r2SCAN gives PtCu (P4mm) an electron-phonon resistivity at 300 K of 6 μΩ cm.
PBEsol gives MgSc2Se (R-3m, rhombohedral) an electron-phonon resistivity at 300 K of 36 μΩ cm.